Computed values

When a Nb–Lu defect pair (Nb_Hf–Lu_Hf) in monoclinic HfO2 in #14 (charge -1, spin 1/2, about C1 symmetry, nucleus: O with 1 Nb at 2.02 Å and 2 Hf at 2.07 to 2.12 Å, 2.02 Å from the atom with the most spin) is calculated with DD-PBE0 on HSE06 geometries, the isotropic ¹⁷O hyperfine coupling a is 3.57 MHz, the axial ¹⁷O hyperfine coupling b (A∥ = a + 2b) is -3.70 MHz and the net spin on the atom (in its Voronoi cell) is 0.031 electrons.